## heavily doped InAs (F-43m) with 1.56% substitution of In by Ca ([Ca] = 2.8×10²⁰ cm⁻³), periodically arranged neutral impurities, cell dimensions from r2SCAN+rVV10 for the undoped crystal, no spin-orbit interaction
r²SCAN results
remark: not checked against measurements
number of valence-band holes per acceptor: 1

## heavily doped CdTe (F-43m) with 6.25% substitution of Te by P ([P] = 9.0×10²⁰ cm⁻³), periodically arranged neutral impurities, cell dimensions from r2SCAN+rVV10 for the undoped crystal, no spin-orbit interaction
HSE06 on r2SCAN geometries results
remark: not checked against measurements
number of valence-band holes per acceptor: 1
calculated undoped host band gap: 1.541 eV

## AlSb (F-43m) at 6.25% C occupancy of the Sb site (1.1×10²¹ C atoms per cm³), periodically arranged neutral impurities, cell dimensions from r2SCAN+rVV10 for the undoped crystal, no spin-orbit interaction
LAK on r2SCAN geometries results
remark: not checked against measurements
number of valence-band holes per acceptor: 1

## Si3Ge (space group P-4m2) in which B replaces 1.04% of the Si atoms (3.8×10²⁰ cm⁻³), ordered alloy, neutral dopant array, 4 Si nearest neighbours, unrelaxed cell (undoped r2SCAN lattice), site symmetry -42m, SOC off
TASK on r2SCAN geometries results
remark: not checked against measurements; another form is close in energy, and other methods may prefer it
number of valence-band holes per acceptor: 1

## GaAlAs2 (space group P-4m2) in which Mg replaces 3.12% of the Al atoms (3.4×10²⁰ cm⁻³), ordered alloy, neutral dopants in a periodic supercell, undoped r2SCAN lattice parameters, without SOC
r²SCAN results
remark: not checked against measurements
number of valence-band holes per acceptor: 1